Computed values

GAM predicts that Ti6VMoC6N2 (Pm) has a DOS near EF (about ±0.4 eV) of 0.371 states/eV per atom.

rev-vdW-DF2 gives GeSSe (P2_1/c, no. 14) a cell parameter a of 6.182 Å, a lattice parameter b of 8.364 Å, a c of 6.025 Å, a ρ of 3.980 g/cm^3, a mean nearest-neighbor separation of 2.300 Å and a β (conventional cell) of 100.3 deg. Experimentally, GeSSe (α) has a density of 4 g/cm³.